DFT results

When Ir4Au5Ni (P4/mmm, no. 123) is calculated with SevenNet-0 (machine-learned potential), the Hill-averaged shear modulus G_H is 33.04 GPa, the modulus of elasticity (Hill average) is 93.90 GPa, the C11 is 278.0 GPa, the C12 is 155.5 GPa, the C13 is 179.2 GPa and the C33 is 213.8 GPa.
When TcAgF6 (R-3, no. 148) is calculated with PET-MAD-S 1.6 (machine-learned potential), the E_f is -1.95 eV atom⁻¹.
We ran GGA-PBEsol on La3NiGa5 (P-62m) and found that its volume is 21.3 Å³/atom.
When ordered Mg0.2Zn0.8Se0.4Te0.6 (R3m, no. 160) is calculated with r²SCAN, the directional harmonic mean hole mass ⟨1/m_h*⟩⁻¹ is 0.301 m0.
We ran r²SCAN on NiSiP2 (P-4m2) (P-4m2 order) and found that its a-axis lattice constant is 3.473 angstrom, its unit-cell parameter c is 5.517 angstrom, its D_calc is 3.712 g/cm^3 and its mean NN distance is 2.205 angstrom.
We ran MEAM (force field) on Fe9Co2Ni (P4/mmm, no. 123) and found that its B_0 is 189 GPa.
When ordered Ge0.5Si0.5C (R3m, no. 160) (under 3 GPa pressure) is calculated with r2SCAN+rVV10, the density of states N(E) averaged over approximately E_F ± 0.2 eV is 0.164 states/eV per atom.
When ordered Mg0.5Zn0.5S0.25Se0.75 (R3m, no. 160) is calculated with GGA-PBEsol, the E_f is -0.95 eV atom⁻¹.